Y2Sc2ZrP3 in #164 was studied in r2SCAN+rVV10, where its atomic volume equals 22.9 Å³/atom.
Within DFT-r2SCAN, CaIr3 in #194 is found to have an atomic volume of 17.5 Å³/atom.
Within DFT-r2SCAN, L12 Fe3Pt in Pm-3m is found to have a formation energy per atom of -0.15 eV per atom.
Within DFT-r2SCAN, Co6RhPt in Fm-3m is found to have an energetic preference for ferromagnetism over the lowest-lying alternative ordering of 156 meV per magnetic atom.
CuTiS2 in P21/m was studied in r2SCAN+rVV10, where its highest magnetic moment on any atom equals 0.61 μ_B, its spontaneous magnetization equals 0.00 T, its magnitude of the spin polarization at the Fermi level equals 0.00 % and its energetic preference for ferromagnetism over the lowest-lying alternative ordering equals -11 meV per magnetic atom.
Within r2SCAN+rVV10, NH4CrCl3 in #14 is found to have a total magnetic moment per atom of 0.00 μB/atom.
Within r2SCAN+U fit to orders, Monte Carlo, cubic tricobalt tetroxide is found to have a Néel temperature T_N from a fit to the energies of magnetic orderings of 29 K. As measured, it has a Néel temperature of 33 K.
Within DFT-r2SCAN, Sr2SbI in #166 is found to have a G of 15 GPa and a Young's modulus of 36 GPa.
Tm5OsTe4 in #139 was studied in r2SCAN+rVV10 (remark: 4f levels left out), where its theoretical bandgap equals 0.00 eV.
Li3O2 in #194 was studied in DFT-r2SCAN, where its formation energy per atom equals -1.60 eV per atom.
Within r2SCAN+rVV10, Au2WSiTe5 in #2 is found to have an atomic volume of 27.4 Å³/atom.
Within r2SCAN+rVV10, BiCu4O4 in #1 is found to have a highest magnetic moment on any atom of 0.59 μ_B, a spontaneous magnetization of 0.00 T, a magnitude of the spin polarization at the Fermi level of 0.00 % and an energetic preference for ferromagnetism over the lowest-lying alternative ordering of -51 meV per magnetic atom.